First-principles data

Q: What does r2SCAN meta-GGA give for trigonal CrNbW2N4 [P3m1] ((0001)-plane biaxial strain: +2%, cell clamped out of plane)?
A: The density of states within about 0.4 eV of the Fermi level is 0.504 states/eV per atom and the mean in-plane stress, positive in tension is 15.29 GPa.

Task: estimate the HSE06@PBE result for Bi3TaO7 [P-1].
Answer: calculated band gap 3.69 eV